First-principles data

Q: What does DFT-r2SCAN give for a (11-20) slab of rhombohedral BaPt3 (space group #166) (4.5 Å slab)?
A: The work function Φ is 4.43 eV.

Q: What does v2-sregTM give for a 2D form of trigonal Pb2Bi2S5 (space group #164) (2-layer)?
A: The E_vac − E_CBM is 5.25 eV.

Task: estimate the optB88-vdW result for monoclinic Ta4Mo4S2Se13I (space group #8).
Answer: density of states within about 0.4 eV of the Fermi energy 0.456 states/eV per atom

Task: estimate the r2SCAN+D4 result for a neutral As-on-Li antisite in K2LiAs (space group Cmcm) (32-atom cell, from the pure elements).
Answer: formation energy 0.61 eV

Task: estimate the DFT-PBEsol result for Sr6Au9Ag3Al11Cd (space group P2).
Answer: density of states within about 0.4 eV of the Fermi energy 0.472 states/eV per atom

Task: estimate the DFT-r2SCAN result for a neutral Nb vacancy in TaNb4Si3 (space group C2/c) (32-atom cell).
Answer: density of states within about 0.4 eV of the Fermi energy 0.550 states/eV per atom

Task: estimate the DFT-PBEsol result for a (10-11) slab of rhombohedral Pt2Sn5 (space group #166) (7.8 Å slab) (remark: doubtful).
Answer: density of states within about 0.2 eV of the Fermi energy 0.454 states/eV per atom

Q: What does DFT (LDA) give for hexagonal Ca3Mg4 (space group #176) (remark: doubtful: it includes the strain energy of another functional's geometry)?
A: The formation energy per atom is -0.02 eV atom⁻¹.

Q: What does DFT-r2SCAN give for the (100) surface of BaMg2AgGa (space group I4mm) (4.7 Å film)?
A: The E_surf is 0.73 J m⁻².

Task: estimate the DFT-PBEsol result for a neutral native Si interstitial in tetragonal YAg2Si2 (space group #139) (supercell size: 25 atoms, reference: pure elements).
Answer: formation energy 3.33 eV

Q: What does DFT-PBEsol give for a neutral vacancy on the Co sublattice in triclinic LaCoN3 (space group #2) (supercell size: 30 atoms, reference: pure elements)?
A: The formation energy is 1.51 eV.

Q: What does MACE-MPA-0 (machine-learned potential) give for a neutral vacancy on the Sn sublattice in hexagonal SrRh6Sn3As (space group #187) (supercell size: 33 atoms, reference: pure elements)?
A: The formation energy is 2.91 eV.

Q: What does DFT-r2SCAN give for Zr on the Sc site (next to 1 Pd, 4 Rh and 3 Zn) in rhombohedral Sc4Rh2PdZn (space group #166) (1 out of 16)?
A: The density of states within about 0.4 eV of the Fermi energy is 0.573 states/eV per atom.

Q: What does HISS give for Mg substituting for In in HfPd2In (space group P4/mmm) (under +1.6% of biaxial strain in the (001) plane (on the ordered crystal's own axes), 1 in 8)?
A: The density of states within about 0.4 eV of the Fermi energy is 0.379 states/eV per atom.

Task: estimate the rVV10 result for a 2D form of orthorhombic NbCoTe2 (space group #64) (1 monolayer).
Answer: density of states within about 0.2 eV of the Fermi energy 0.873 states/eV per atom

Task: estimate the r2SCAN+D3(BJ) result for TaTiVSnS8 (space group P2/m).
Answer: volume per atom 20.2 Å^3/atom

Q: What does DFT-HSE06 give for monoclinic RbInBr2 (space group #15) (remark: doubtful: it relaxed to a cell whose proportions differ from the given one's by over 8%)?
A: The calculated VBM–CBM gap is 3.03 eV.

Q: What does MS1 give for a neutral Co vacancy in Co2AuSe4 (space group I41/amd) (28-atom cell)?
A: The density of states within about 0.4 eV of the Fermi energy is 0.443 states/eV per atom.

Q: What does PET-OMAD-S (machine-learned potential) give for a (10-10) slab of hexagonal Ti2Sn (space group #194) (12.2 Å slab)?
A: The E_surf is 1.78 J m⁻².

Q: What does vdW-DF3-opt1 give for SnGe2C4Si (space group I-4) (remark: doubtful: it includes the strain energy of another functional's geometry)?
A: The ΔE_mix vs. I-4 SnGe6Si and I-4 SnC6Si is -144.8 meV per atom.

Q: What does HSE06+D3(BJ) give for a 2D form of rhombohedral V2CAs2 (space group #166) (1 monolayer)?
A: The work function Φ is 5.14 eV.

Q: What does PET-MAD-S 1.6 (machine-learned potential) give for monoclinic Al3BAsP3 (space group #8)?
A: The formation energy per atom is -0.49 eV atom⁻¹.

Q: What does AM05 give for B on the C site (site 1 of 3) in orthorhombic Y4C5 (space group #55) (1 out of 20) (remark: doubtful: the cells may differ in a second way, such as a distortion that only some of them made, so their differences needn't come from the stated change)?
A: The density of states within about 0.4 eV of the Fermi energy is 0.362 states/eV per atom.

Q: What does DFT-HSE06 give for orthorhombic Ru5CoAl6 (space group #65) (remark: doubtful: it includes the strain energy of another functional's geometry)?
A: The formation energy per atom is -0.77 eV atom⁻¹.